Calculated properties

compound & symmetry & system & method & remark & result \\
\hline
Hf4Mn & I4/m & Ti substituting for Hf, 1 in 20 & r2SCAN-L & - & N(E) within ~0.4 eV of E$_{F}$ 0.968 states/eV per atom \\
PtCoSi$_{2}$ & P2$_{1}$, #4 & - & MACE-MPA-0 (machine-learned potential) & - & lowest zone-centre optic mode frequency (negative when imaginary) 80.13 cm-1 \\
Ti5In2Sb & I4/mmm & neutral Ti vacancy (next to 4 Sb and 8 Ti), 32-atom cell & r2SCAN & - & average outward breathing displacement of the defect's nearest neighbours -0.004 Å; maximum atomic displacement in the host lattice 0.049 Å \\
GaRuMg$_{2}$ & P6$_{3}$/mmc, #194 & Co at the Ru position (Co$_{Ru}$), 1 in 8 & r2SCAN & - & lattice constant a 4.300 Å; c-axis lattice parameter 8.688 Å; mean distance between the dopant and its 3 nearest neighbours 2.414 Å; volumetric strain based on volume per atom -0.727 % \\
GaIrO$_{4}$ & I4$_{1}$md, #109 & - & HSE06 & - & N(E) within ~0.4 eV of E$_{F}$ 0.171 states/eV per atom \\
Ru$_{3}$Sc$_{3}$Ge$_{2}$Si & P$\bar{6}$2m, #189 & - & vdW-DF2 & - & N(E) within ~0.2 eV of E$_{F}$ 0.294 states/eV per atom \\
Bi$_{2}$PtSr$_{6}$ & P$\bar{6}$2m, #189 & Hf at the Sr position (Hf$_{Sr}$) (11-fold site), 1 in 18 & r2SCAN+D3(BJ)-ATM & - & N(E) within ~0.4 eV of E$_{F}$ 0.569 states/eV per atom \\
yttrium iodide & - & Hf at the Y position (Hf$_{Y}$) in a sheet, 1 in 8 & HLE16 & - & computed widest gap in the density of states around E$_{F}$ 2.320 eV; computed energy gap between occupied and unoccupied states 0.515 eV \\
Sn$_{2}$V & - & film with its surfaces parallel to the (0001) planes, about 7 Å thick, with Al for the outermost Sn & PBEsol & doubtful & N(E) within ~0.2 eV of E$_{F}$ 0.882 states/eV per atom; spin polarization near the Fermi level 27.56 %; maximum atom-resolved spin moment 2.369 Bohr magnetons \\
GaAl$_{3}$Ba$_{2}$O$_{8}$ & P3, #143 & - & PBEsol & - & cell volume per atom 15.0 Å³/atom \\
NbOBrI$_{2}$ & C2/m, #12 & neutral Br-site vacancy (V$_{Br}$), 30-atom cell & r2SCAN & doubtful: differences from other cells or methods may come from unequal k-meshes, smearings or other settings & maximum atom-resolved spin moment 0.384 Bohr magnetons \\
ordered HfS$_{0.75}$Se$_{1.25}$ & P3m1, #156 & - & r2SCAN & - & computed widest gap in the density of states around E$_{F}$ 0.721 eV; computed energy gap between occupied and unoccupied states 0.721 eV \\
Ag$_{2}$FeLa$_{5}$ & - & film with its surfaces parallel to the (010) planes, about 12 Å thick (on the ordered crystal's own axes), with Ce for the outermost La & HSE12s & - & N(E) within ~0.2 eV of E$_{F}$ 0.861 states/eV per atom \\
Bi4As2Se3 & P-3m1 & - & HSE06+D3(BJ) & - & computed widest gap in the density of states around E$_{F}$ 0.660 eV; computed energy gap between occupied and unoccupied states 0.660 eV \\
TaSnSe2 & P-6m2 & Bi substituting for Sn, 1 in 9 & PBEsol & doubtful & substitution energy E$_{sub}$ 0.06 eV \\
Pt$_{5}$Zr$_{3}$ & P4/mmm, #123 & Sc at the Zr position (Sc$_{Zr}$) (14-fold site), 1 in 12 & HSE06 & doubtful & substitution energy E$_{sub}$ -0.10 eV \\